First-principles data

Calculations on a single O vacancy near where Al$_2$O$_3$ meets the As-terminated (001) face of In$_{0.5}$Ga$_{0.5}$As (3.6 Å into the amorphous Al2O3 from interface 2, the lower As-terminated (001) face of In0.5Ga0.5As against Al2O3, at a site bonded to 3 Al) with TASK (remark: one site in one model; shallow levels aren't counted; includes a wider rearrangement of the stack; a lower structure may be missing) yield a stable charge across the gap of In0.5Ga0.5As of 2 e.